First-principles data

CoNiSi4 [Pmmn], neutral Co-on-Ni antisite, 24-atom cell, from the pure elements | PBEsol | formation energy: -0.31 eV
VW$_2$NbS$_8$ [Pmm2], phosphorus-for-sulfur substitution (P$_{\mathrm{S}}$) (site 3 of 4), sublattice concentration 1/16 | PBE+D3(BJ) | lattice constant a: 3.199 Å | lattice constant b: 11.77 Å | lattice constant c: 5.538 Å | mean distance from the doped site to its 3 nearest neighbours: 2.427 Å | change in volume per atom: -0.708 %
Pt$_3$Se$_2$S$_4$, nanosheet | PBE | ionization energy: 6.08 eV
SnF2 [P41212], (001) surface, 10.7 Å film | PBE | mean distance to the nearest neighbour: 2.103 Å | distance between the film's outermost nuclei: 8.345 Å | shortest distance between two atoms: 2.061 Å
TiSi$_2$, slab model of the (001) surface, ~8 Å thick, outermost Ti replaced by Hf | r²SCAN | density of states within about 0.2 eV of the Fermi level: 0.478 states/eV per atom
Zr$_3$Se$_2$S$_4$, nanosheet | HSE03 | ionization energy: 6.49 eV
Ti3SnO8 [Immm], N substituting for O (site 1 of 3), 3.12% N | LDA+U | net spin moment of the cell: 1 μB | largest spin moment on one atom: 0.509 μB
Al$_2$PAs [R3m], (11$\bar{2}$0) face, thickness t = 9.9 Å | revPBE | electron affinity: 4.54 eV